Calculated properties

Calculations on CdI6In4 (101) in #128 with DFT-r2SCAN yield a VBM depth below vacuum of 5.6 eV.

Calculations on the (010) surface of Y2Te3 in Fddd with DFT-r2SCAN yield a VBM depth below vacuum of 5.2 eV.

With DFT-r2SCAN, we obtain for FNb2O6Sb (110) in #74 a VBM depth below vacuum of 7.2 eV.

Calculations on Li2MgO4Zr (100) in #119 with DFT-r2SCAN yield a VBM depth below vacuum of 5.5 eV.

Calculations on the (102) surface of In3GaSb4 in I-42m with r2SCAN+rVV10 yield a VBM depth below vacuum of 4.7 eV.

Calculations on NdSb3Te6 (10-1) in #11 with r2SCAN+rVV10 (remark: 4f levels left out) yield a VBM depth below vacuum of 4.6 eV.

With DFT-r2SCAN, we obtain for N2NbO2Ta (110) in #12 a VBM depth below vacuum of 6.7 eV.

With r2SCAN+rVV10, we obtain for AlO6Sc3 (21-31) in #148 a VBM depth below vacuum of 6.1 eV.

Calculations on IrLa6O12 (0001) in #148 with DFT-r2SCAN yield a VBM depth below vacuum of 5.0 eV.

With r2SCAN+rVV10, we obtain for In3LaS6 (10-1) in #11 a VBM depth below vacuum of 6.2 eV.

With r2SCAN+rVV10, we obtain for bixbyite In2O3 (111) in #206 a VBM depth below vacuum of 6.5 eV. In experiments on In2O3 (Ia-3), the ionisation energy is 8.15 eV.

With r2SCAN+rVV10, we obtain for As2In2ORb2 (001) in #12 a VBM depth below vacuum of 3.6 eV.

Calculations on GeNiO6Te (110) in #102 with r2SCAN+U yield a VBM depth below vacuum of 7.2 eV.

With DFT-r2SCAN, we obtain for α-Li2O (111) a VBM depth below vacuum of 4.1 eV.

With DFT-r2SCAN, we obtain for the (20-1) surface of K2MoO4 in C2/m a VBM depth below vacuum of 5.1 eV.

Calculations on PbS4Tm2 (100) in #62 with DFT-r2SCAN (remark: 4f levels left out) yield a VBM depth below vacuum of 5.5 eV.

With r2SCAN+rVV10, we obtain for In2SiTe (110) in #122 a VBM depth below vacuum of 5.0 eV.

Calculations on BiCaO5Ta (001) in #61 with DFT-r2SCAN yield a VBM depth below vacuum of 6.5 eV.

Calculations on the (10-10) surface of CaAl2O4 in P6322 with DFT-r2SCAN yield a VBM depth below vacuum of 5.5 eV.

With r2SCAN+rVV10, we obtain for Se2Te (0001) in #164 a VBM depth below vacuum of 5.7 eV.

With DFT-r2SCAN, we obtain for Ag2AsSe3 (010) in #2 a VBM depth below vacuum of 5.3 eV.

With DFT-r2SCAN, we obtain for O10Sn4Ti (112) in #2 a VBM depth below vacuum of 7.6 eV.

With DFT-r2SCAN, we obtain for the (201) surface of brannerite-type ZnV2O6 in C2/m a VBM depth below vacuum of 8.5 eV.

With DFT-r2SCAN, we obtain for CaNb2O4 (010) in #57 a VBM depth below vacuum of 2.2 eV.